Within RPBE//rev-vdW-DF2, MoCl₄* on Cl-precovered Mo(110), 5.3 Cl nm⁻² (supercell area of 1.12 nm²) (remark: the same calculation in rev-vdW-DF2 missed its lab check on clean surfaces; the layer rearranges into a higher form than its reference, and a lower one may exist; it may split as it lands; an adsorbed state may be short-lived) is found to have a ΔΔE_ads vs. clean surface (positive = weaker binding) of 1.95 eV.

polar orthorhombic HfO₂ (space group Pca2_1) with 12.5% of the cations replaced by V and 6.25% of the anions replaced by N (zero stress, single Hf₂₈V₄O₆₀N₄ SQS, homogeneous polarization switching via the tetragonal phase) was studied in r2SCAN+rVV10 (remark: the tetragonal structure is distorted), where its average volume per cation in the transition-state structure equals 33.25 Å3 and its calculated band-gap energy (at the transition state) equals 2.2 eV.